Computed values

At the LDA+U+SOC level, Ag₂EuZn₂ (space group I4/mmm, #139) shows a near-Fermi-level density of states (DOS, window half-width ≈ 0.2 eV) of 0.499 states/eV per atom, a maximum spin magnetic moment on a single atom of 6.713 Bohr magnetons and a maximum magnitude of the site-projected orbital moment of 0.038 Bohr magnetons.
According to HISS, IrTa (space group I4₁/amd, #141) has a near-Fermi-level density of states (DOS, window half-width ≈ 0.2 eV) of 0.338 states/eV per atom, a mean magnitude of the group velocity on the Fermi surface of 6.205 10⁵ m/s, a Hill shear modulus of 110.7 GPa, a VRH-averaged elastic modulus E of 297.8 GPa, a single-crystal elastic constant C11 of 436.3 GPa and a single-crystal elastic constant C12 of 331.8 GPa.